V_Ge near the interface of SiO2 on strain-relaxed Si0.25Ge0.75(001) (3.3 Å deep on the Si0.25Ge0.75 side of interface 2, site with 3 Ge and 1 Si bonds, E_F = E_VBM(Si0.25Ge0.75), μ from Ge) was studied in r2SCAN meta-GGA (remark: one site in one model; the defect moves or rebonds away from this site; its rebonding leaves an atom further out short of a bond; not converged with the cell's size; not checked against measurements), where its E^f (q = -4) equals 4.71 eV.

Within r2SCAN+rVV10, an MFM capacitor at V = 0 (film: Pca21 ZrO2 (001), both electrodes: Mo (110)) (8 cation planes, bcc Mo electrodes strained to the film, abrupt interfaces, single domain, P relative to cubic fluorite, top interface with 1/2 O removed and 1/2 F added per outermost cation, P pointing toward the top interface) (remark: not checked against measurements) is found to have an electron barrier shift ΔΦ_e at the upper interface (nonstoichiometric minus stoichiometric) of 0.24 eV.

Within B3LYP-D4/C-PCM, the second intermediate in the aqueous cleavage of the Si-Si bond of SiF3-SiH2OH (a cluster model of silicon) by water (3 further explicit waters, in pure water, associative path; at this point: with the bond broken and a new group on the center) is found to have a Si–Si(leaving group) distance of 4.444 Å, a Si–O distance to the incoming group of 1.580 Å and a bond angle between the newly attached and departing groups of 79 deg.

P on Ga's site in zinc-blende GaP in F-43m (net spin 0 μB at charge 0 and 1 μB at charge -1) was studied in DD-r2SCAN, where its ΔQ (0/-1) equals 2.09 amu^½ Å and its ΔR_max between charge states 0 and -1 equals 0.21 Å.

HCOO on Ru(10-15) with 2.4 Me-amd nm⁻² preadsorbed (1.69 nm² cell, Me-amd: N,N'-dimethylacetamidinate) was studied in rev-vdW-DF2, where its shortest O–Ru bond length between adsorbate and surface equals 2.12 Å, its longest O–C bond in the adsorbed species equals 1.27 Å and its C-H bond length of the adsorbed species equals 1.11 Å.

Within rev-vdW-DF2//r2SCAN+rVV10, the reaction O-Hf(NEt2)3* + H → O-Hf(NEt2)2* + HNEt2 (ligand's removal by a hydrogen atom; following O-H* + Hf(NEt2)4 → O-Hf(NEt2)3* + HNEt2; the grafted Hf is bonded to one O and one OH of the surface) on α-cristobalite SiO2(101) surface with a single-silanol density of 4.9 nm⁻² (1.63 nm² simulation cell) (remark: not checked against measurements) is found to have a net reaction energy including product desorption, from separated reactants to separated products of -0.15 eV, a pre-desorption reaction energy, from separated reactants to adsorbed products of -0.70 eV and an energy needed to release the adsorbed product into the gas phase of 0.55 eV.

A C atom (bonded to O and 2 C) of intact adsorbed hexafluoroacetylacetone (enol) on amorphous Si2N2O with 1.7 NH2, 3.4 OH and 3.4 NH per nm² (coverage 0.85 per nm²) was studied in HSE06 ΔSCF on r2SCAN+rVV10 geometries (remark: not checked against measurements; one small patch, and a learned potential made the glass; the surface is metastable, as it has a lower form; at best metastable, as a reacted form is lower), where its change in carbon 1s binding energy from that of carbon bonded to O and 2 C in gaseous hexafluoroacetylacetone at heavy-atom distances of 1.23, 1.43 and 1.54 Å equals -2.50 eV.

An In atom (neighbours O at 2.04, 2.11, 2.22 and 2.23 Å; H at 1.84 Å; nearest metal In at 3.14 Å; 1.84 Å from the defect) at an O vacancy with one H 2.5 Å away (charge -1; as H on metal; the missing O was bonded to 2 In, 1 Ga and 1 Zn; the metals nearest to the vacant site are In at 1.8 Å, In at 1.9 Å, In at 2.7 Å, In at 3.3 Å and Ga at 3.6 Å) in amorphous In-Ga-Zn oxide (In:Ga:Zn = 5:1:3) was studied in HSE06 ΔSCF on r2SCAN geometries (remark: not checked against measurements; a learned potential made the glass; it may ionize in a larger cell; metals trap two of the electrons, and in HSE06 such forms are almost never as stable as charge +1; without the cell's charged background, about 0.2 eV higher per unit of positive charge), where its core-electron binding energy shift ΔCEBE of In 3d from the In mean in the defect-free film equals -0.05 eV.

Ga–Sc co-doped polar o-phase Hf0.5Zr0.5O2 (Pca2_1) with Ga on 3.12% and Sc on 3.12% of cation sites, compensated by vacancies on 1.56% of O sites (fully relaxed, single Hf15Zr15GaScO63 SQS) was studied in HSE06 hybrid DFT (remark: not checked against measurements), where its mean high-frequency relative permittivity equals 4.50.

The recoil ejection of TiO from the surface of initially clean TiN(100) with 8.4 O atoms added per nm² (Ti at z_top − 0.25 Å (z_top = highest atom), TiO kicked as one unit along the outward normal with its shared ligands, bonded to the surface via 1 Ti-N, 3 Ti-O and 1 O-Ti, A = 0.71 nm², T = 0 K, 16.47 eV recoil, single trajectory) was studied in r2SCAN molecular dynamics, where its spin magnetic moment within the atom-centered spheres of the TiO at 7.77 fs into the trajectory equals 0.00 μB, its spin magnetic moment within the atom-centered spheres of the TiO at 16.13 fs into the trajectory equals 0.39 μB, its spin magnetic moment within the atom-centered spheres of the TiO at 25.46 fs into the trajectory equals 0.60 μB, its spin magnetic moment within the atom-centered spheres of the TiO at 34.53 fs into the trajectory equals 0.79 μB, its spin magnetic moment within the atom-centered spheres of the TiO at 47.79 fs into the trajectory equals 0.95 μB and its spin magnetic moment within the atom-centered spheres of the TiO at 62.43 fs into the trajectory equals 0.92 μB.

Au at the Σ17 (530)[001] STGB in bcc Mo (solute at its minimum-energy site, area per solute 0.87 nm²) was studied in r2SCAN meta-GGA, where its shortest Au-Mo distance from the solute equals 2.57 Å, its net atomic charge of the Au solute (Bader) equals -1.23 e and its Voronoi volume V_V of solute Au equals 16.8 Å³.

The band of the bend of CH bonded to two C and Ru (the 4th highest in wavenumber of 5 such; 2 modes per cell) at the reacting site after the step O-H* + RuCp2 → O-Ru(C5H5)* + CpH on hydroxylated α-Al2O3(0001), with 15.3 bridging OH per nm² (1.4 nm² cell) was studied in rev-vdW-DF2 (remark: not checked against measurements; the product may have lower forms), where its surface-normal component of the infrared intensity per cell equals 6.4 km/mol.

Within r2SCAN ΔSCF on r2SCAN+rVV10 geometries, a C atom (in C8H13Pt; bonded to 3 C and Pt) of the adsorbed product of the step Pt(MeCp)Me3 → Pt(MeCp)Me2* + Me* on clean Cu(111) (areal coverage of 1.14 per square nanometer) (remark: its lab check passed, but had no case like this; the product may have lower forms) is found to have a C 1s binding energy (referenced to the Fermi level, calibrated to one measured line) of 284.98 eV.

Within ωB97M-V/SMD//B3LYP-D4 with no outer waters and a literature proton hydration energy, aqueous-phase dissociation according to [LaCl2(H2O)7]⁺ ⇄ H⁺ + [LaCl2(OH)(H2O)4] + 2 H2O (remark: this method missed its lab check; the method's mean absolute error on like measurements is 4.1 log units) is found to have a pK_a at 25 °C of 11.3 and a Δ_rG° at 25 °C of 64.5 kJ mol⁻¹.

Within ωB97M-V/SMD//B3LYP-D4, the aqueous cleavage of the Si-N bond of Si(NHSiH3)F2-NHSiH3 (a cluster model of silicon nitride) by H3PO4 with H3O⁺ (3 further explicit waters, etchant at 1 mol/L, its parts already together, associative path) (remark: this method missed its lab check; ωB97M-V's Si-N barriers are far below those from measured etch rates) is found to have a Gibbs free energy of activation ΔG‡ at 25 °C for the greatest climb from the reactants or any previously reached minimum of 50.6 kJ mol⁻¹ and a base-10 logarithm of the per-bond Eyring rate in s⁻¹ at 25 °C and a pre-associated etchant concentration of 1 mol L⁻¹ of 3.9.

Within r2SCAN+rVV10, Be-Hf co-doped h-BN-like GaN (12.5% Be, 12.5% Hf of cation sites), constrained to be planar (fully relaxed, single Ga36Be6Hf6N48 SQS) is found to have an average volume per cation of 22.36 Å³ and a ratio of the c to the a lattice parameter of 1.432.

Within HSE06//r2SCAN+rVV10, Bi/AlN(10-10) (single adatom, bare surface) (remark: the same calculation in r2SCAN+rVV10 missed its lab check on barriers; assumes that the spin changes freely along the path) is found to have a hopping barrier along the easiest diffusion direction of 0.621 eV and a second-lowest directional hopping barrier for surface diffusion of 1.395 eV.

Within RPBE, an isolated V adatom on clean β-Mo2N(001) (remark: the same calculation in r2SCAN+rVV10 missed its lab check on barriers) is found to have a hopping barrier along the easiest diffusion direction of 0.575 eV.

Within LAK on r2SCAN geometries, an In atom (neighbours O at 2.03, 2.12, 2.13 and 2.29 Å; H at 1.88 Å; nearest metal In at 3.10 Å; 1.88 Å from the defect) at an O vacancy holding one H (charge 0; as H on metal; the missing O was bonded to 3 In; nearest metals In at 2.3 Å, In at 2.3 Å, In at 3.0 Å, Zn at 3.2 Å and Ga at 3.2 Å) in a-InGaZnO4 at a low density of 4.75 g/cm³ (remark: a learned potential made the glass; this form is never the stable one in HSE06) is found to have a s-projected atomic spin population (PAW sphere) of -0.003 electrons, a p component of the local spin magnetization in the PAW sphere of -0.002 electrons and an atomic d spin population ρ_d within the PAW radius of 0.002 electrons.

Within HSE06 on r2SCAN geometries, an O atom (bonded to 2 Ga and 1 Zn; 3.10 Å from the defect) at interstitial H (charge -1; as H on metal; nearest metals Ga at 1.6 Å, Zn at 2.2 Å, Zn at 2.8 Å, Ga at 2.9 Å and Ga at 3.0 Å) in a-GaZnO (Ga:Zn = 5:1) (remark: such values missed their lab check; a learned potential made the glass; usually not the lowest form at this charge) is found to have a ¹⁷O quadrupole coupling constant (C_Q) of 6.01 MHz.

Within r2SCAN+rVV10, a CuInP2S6-type monolayer of CuBiP2S6 at the transition state of uniform reversal with its dipole opposite to the polar form's (the polar form is taken with its dipole pointing up, in an applied vertical field D/ε0, positive upward, atoms held fixed) (remark: not checked against measurements) is found to have an energy relative to its polar form at 2 V/nm of 200.41 meV per 10-atom cell.

The reaction Si-Si + HCl → Si-Cl + H-Si of one molecule with one Si-Si bond in Si52N56H16 supercell representing Si-rich amorphous SiN:H with 13 at% H (at a representative 2.41 Å Si–Si bond, attacked Si coordinated by 1 H, 2 N and 1 Si, leaving Si by 3 N and 1 Si at 107°, 110° and 111° to the bond) was studied in r2SCAN+rVV10 (remark: the glass is a bond-switching model), where its zero-point vibrational energy correction for the pre-reactive complex with respect to the separated molecule and glass equals 0.06 eV and its zero-point energy correction to the reaction energy (relative to the free gas and the empty glass) equals 0.12 eV.

the surface reaction Si3H8(a) → SiH3SiHSiH3(a) + H(a) on the Si termination of NbSi2(10-12) in the presence of 13.7 preadsorbed Si atoms per nm² (periodic surface cell of 1.53 square nanometres) was studied in rev-vdW-DF2 (remark: this method missed its lab check on clean surfaces' barriers; the layer has a lower arrangement that the search missed; it binds differently on the clean surface), where its E_TS(covered) − E_TS(clean), both relative to the gas phase equals 1.31 eV.

Within r2SCAN meta-GGA, an O atom (bonded to 2 In and 1 Zn; 3.34 Å from the defect) at an O vacancy (charge +2; the missing O was bonded to 2 In and 1 Zn; nearest metals In at 2.3 Å, Zn at 2.4 Å, In at 2.6 Å, Zn at 2.9 Å and In at 3.1 Å) in amorphous In-Ga-Zn oxide (In:Ga:Zn = 4:1:1) (remark: such values missed their lab check; a learned potential made the glass) is found to have a ¹⁷O quadrupole coupling constant (C_Q) of 6.00 MHz and an EFG asymmetry parameter η of 0.50.

A C atom (bonded to O and 2 C; one of 2 alike) of intact adsorbed acetylacetone (enol) on anatase TiO2(101) fluorinated to 5.2 terminal and 5.2 bridging F per nm² (areal coverage of 0.86 per square nanometer) was studied in PBEsol ΔSCF on r2SCAN+rVV10 geometries (remark: not checked against measurements; a bond of the surface opens), where its C 1s CLS relative to the C bonded to O and 2 C in gas-phase acetylacetone (Hacac), with C–O bond 1.25 Å and C–C bonds 1.43 to 1.50 Å equals 1.05 eV.

The N_{i}-Si_{Ga} complex in gallium(III) nitride (charge +1, Cs symmetry, local vibrational mode: the 9th highest of 11, in a phonon gap) was studied in r2SCAN meta-GGA, where its angle between the c axis and the displacement of the defect Si atom equals 67 deg.

the reaction Ti(CH3)2* → Ti(CH2)(CH3)* + H* on Si/Ti-terminated C54-TiSi2(131) (axes a < b < c) was studied in harmonic transition-state theory on optB88-vdW//rev-vdW-DF2 (remark: the same calculation in rev-vdW-DF2 missed its lab check on barriers; the barrier may be too low, as DFT didn't follow the whole path), where its log10 of the forward rate constant in s⁻¹ at 200 °C equals 3.0, its log10 of the forward rate constant in s⁻¹ at 300 °C equals 4.7, its log10 of the forward rate constant in s⁻¹ at 400 °C equals 5.9 and its log10 of the site-normalized backward rate constant in s⁻¹ at unit coverages, 300 °C equals 8.4.

An H atom (of a hydroxyl; nearest O at 0.993 and 1.61 Å; its O has Ga at 1.87 Å (which has 4 O), Ga at 2.26 Å (5 O), In at 2.32 Å (6 O)) at interstitial H (charge +1; as a hydroxyl; nearest metals Zn at 2.3 Å, Zn at 2.4 Å, Ga at 2.4 Å, Ga at 2.5 Å and In at 3.0 Å) in amorphous In-Ga-Zn oxide (In:Ga:Zn = 2:3:1) was studied in r2SCAN meta-GGA (remark: such values missed their lab check, which had only other elements; a learned potential made the glass), where its ²H quadrupole coupling constant C_Q equals 0.199 MHz and its EFG asymmetry parameter η equals 0.06.

Within r2SCAN meta-GGA, a Ga atom (bonded to 5 O; 3.94 Å from the defect) at an O vacancy holding one H (charge -1; as H on metal; the missing O was bonded to 2 In and 2 Zn; nearest metals Zn at 1.9 Å, In at 2.2 Å, In at 2.3 Å, Zn at 2.3 Å and Zn at 3.0 Å) in amorphous In-Ga-Zn-O (In:Ga:Zn = 3:1:1) (remark: such values missed their lab check; a learned potential made the glass; it may ionize in a larger cell; metals trap two of the electrons, and in HSE06 such forms are almost never as stable as charge +1) is found to have a nuclear quadrupole coupling constant C_Q of ⁷¹Ga of 13.8 MHz and an EFG asymmetry parameter η of 0.52.

Within ωB97M-V/C-PCM//B3LYP-D4, the aqueous cleavage of the Si-O bond of SiH(CH3)2-OSiH3 (a cluster model of a silylated oxide or low-k film) by water (helped by H3PO4) (associative pathway, 3 additional explicit waters, etchant concentration 1 mol/L) (remark: this method missed its lab check) is found to have a Gibbs free energy of the reactant complex relative to the separated reactants at 25 °C of 26.7 kJ mol⁻¹, a free energy of activation from the separated reactants to the first transition state at 25 °C (Si–O bond formation with 2 hydrogen transfers) of 106.5 kJ mol⁻¹, a ΔG(INT) vs. separated reactants (adduct, 25 °C) of 102.4 kJ mol⁻¹ and a free energy of the product complex with respect to the isolated reactants at 25 °C of 38.2 kJ mol⁻¹.

Within r2SCAN meta-GGA, an H atom (of a hydroxyl; nearest O at 1.015 and 1.53 Å; its O has Ga at 1.86 Å (which has 5 O), In at 2.11 Å (6 O)) at interstitial H (charge +1; as a hydroxyl; nearest metals Ga at 2.3 Å, In at 2.7 Å, In at 2.7 Å, In at 2.9 Å and In at 2.9 Å) in amorphous In-Ga-Zn-O (In:Ga:Zn = 3:1:2) (remark: such values missed their lab check, which had only other elements; a learned potential made the glass; includes a lasting rearrangement of the glass) is found to have a ²H quadrupole coupling constant C_Q of 0.159 MHz and an EFG asymmetry parameter η of 0.14.

Within optB88-vdW//rev-vdW-DF2, splitting of chemisorbed Al(C2H5)Cl into adsorbed Al(C2H5) and a chlorine adatom on Al-terminated NiAl(100) (remark: this method puts whole depositions too far uphill) is found to have a Δ_rE for separately adsorbed species of -0.54 eV.